Calculations on Hg_Hf in monoclinic HfO₂ (charge -3, spin 1/2, about C1 symmetry, nucleus: Hg with 6 O at 2.28 to 2.59 Å, part of the defect and with the most spin) with HSE06 (remark: this charge is never the stable one; the isotropic part lacks core polarization) yield a Fermi contact hyperfine coupling of ¹⁹⁹Hg of 31831 MHz and an anisotropic ¹⁹⁹Hg hyperfine constant b (A∥ = a + 2b) of 13.4 MHz. Calculations on the initially bare (110) surface of rutile GeO₂ after exchanging 1.9 oxygen atoms per square nanometer for 2 chlorine atoms apiece (surface unit cell of 1.07 nm²) with r2SCAN+rVV10 (remark: sensitive to the slab's thickness) yield a change in the vacuum level from the unmodified surface, with potentials aligned deep in the slab of 0.05 eV. With rev-vdW-DF2, we obtain for Ru_Mo in MoSi₂(110) (tetragonal, Mo/Si termination, site depth 4.6 Å) a height of Ru relative to the top atomic plane of the clean surface of -4.58 angstrom, a shift of Ru from its lattice site of 0.02 angstrom, a shortest d(Ru–Si) of 2.61 angstrom, a shortest d(Ru–Mo) of 3.17 angstrom, a Ru Bader charge of -0.65 e and a maximum relaxation distance of any host atom of 0.05 angstrom. Calculations on an ordered monolayer of the phosphonic acid C12H11O3P (R-PO(OH)2 → RPO3H* + ½ H2, R = biphenyl-4-yl) on bare Ni(111) substrate (molecules packed at 3.21 per nm², 1 to a cell) with BEEF-vdW on rev-vdW-DF2 geometries (remark: not checked against measurements) yield a SAM formation energy per molecule vs the unfunctionalized surface and gas-phase precursor (negative if exothermic) of -1.52 eV and a work function of the bare surface of 5.28 eV. Calculations on the etch step CF4(g) → CF3 (on 1 Mg and 1 O) + F (on 1 Mg), with the surface's Mg-O parted (CF4 breaking its C-F bond) on clean MgO(100) surface (1.41 nm² supercell) with r2SCAN+rVV10 (remark: charges from the smooth valence density) yield a transition-state Bader charge summed over all atoms of the incoming gas of -0.42 e and a Σq_Bader (gas-derived atoms, products adsorbed) of -0.40 e. With HSE06, we obtain for Au on Si's site next to interstitial Cr in diamond cubic Si (Fd-3m) (charge +1, spin 1, about C3v symmetry, nucleus: Si with 4 Si at 2.36 Å, 6.1 Å from the atom with the most spin, mean of 6 alike) (remark: may be spin-contaminated) a site spin magnetisation (Voronoi-cell integration) of -0.026 electrons, a PAW-sphere s spin population of the atom of -0.002 electrons, a net p-electron spin within the atom's projector augmented-wave sphere of -0.011 electrons and a d-projected spin magnetization within the atom's PAW sphere of -0.001 electrons. With RPBE//rev-vdW-DF2, we obtain for the reaction NiCp(NO)* → Ni(Cp)* + NO* on Si-terminated NiSi2(111) precovered with 5.2 I per nm² (1.15 nm² cell) (remark: an adsorbed state may be short-lived; the reactant is unbound in this method, so this means little) a forward activation barrier from the adsorbed reactant of 0.42 eV. With r2SCAN, we obtain for Pdᵢ in cubic La₂O₃ (Ia3̄) (remark: the guest may have taken a host atom's site) a shortest Pd–La bond length, q = -2 of 2.68 angstrom. Calculations on N₂H₄* dissociation to 2 NH₂* on the Ir(111) surface covered with 2.9 PF₃ per nm² (1.03 nm² surface supercell) with r2SCAN+rVV10//rev-vdW-DF2 (remark: not checked against measurements) yield an energy of reaction with all species adsorbed separately of -1.12 eV. With ωB97M-V//r2SCAN+rVV10, we obtain for the reaction H(g) + Cl* → HCl(g) (abstraction by a radical) at a surface C atom on otherwise H-covered diamond(001)-2×1 (a neighbouring C bears H, 1.01 nm² cell) (remark: not checked against measurements) an adsorption energy before reaction (negative if bound) of 0.04 eV, an E(separated products) − E(separated reactants) of -0.48 eV, a product-complex energy relative to the separated reactants (products adsorbed, not yet desorbed) of -0.67 eV and a desorption energy E_des (gaseous product) of 0.19 eV. Calculations on a 2-atom Ni cluster on bare AlN(10-10) (lowest form found, unreacted with the surface) with rev-vdW-DF2 (remark: the same calculation in r2SCAN+rVV10 missed its lab check) yield a −E_form per atom of the adsorbed cluster, relative to isolated adatoms (positive = stable) of 0.49 eV and an energy cost of splitting off one atom as an isolated adatom of 0.98 eV. Calculations on the aqueous cleavage of the Si-N bond of SiF3-N(SiH3)2 (a cluster model of silicon nitride) by OH⁻ (1 further explicit water, etchant at 1 mol/L, associative path) with ωB97M-V/C-PCM//B3LYP-D4 (remark: this method missed its lab check; with so few waters the separated reactants lie too high, so the etchant seems too reactive) yield a G_rel of the reactant complex (RC) at 25 °C, with the infinitely separated reactants set to zero of 34.1 kJ mol⁻¹, a ΔG(INT) vs. separated reactants (adduct, 25 °C) of -126.6 kJ mol⁻¹, a free energy of the second transition state (Si–N bond breaking and 2 hydrogen transfers) with respect to the isolated reactants at 25 °C of -28.6 kJ mol⁻¹ and a ΔG(separated reactants → product complex) at 25 °C of -141.9 kJ mol⁻¹.